Computed values

| compound | symmetry | case | method | hole mobility μh along the most favorable axis, calculated with full matrix elements [cm² V⁻¹ s⁻¹] | μ(m*_DOS/m0)^(3/2) for holes [cm² V⁻¹ s⁻¹] | hole momentum relaxation time [fs] | magnitude of the Seebeck coefficient at a hole concentration of 10¹⁸ cm⁻³ in that model [μV/K] | acoustic-phonon contribution to the hole resistivity, to the nearest 5% [%] | m*_DOS,h (HSE06 bands) [m_0] |
|---|---|---|---|---|---|---|---|---|---|
| Cd3BeS4 (cadmium beryllium sulfide) | #215 | carriers: holes | PBEsol, with HSE06's band energies | 12 | 100 | 11 | 660 | 10 | 4.17 |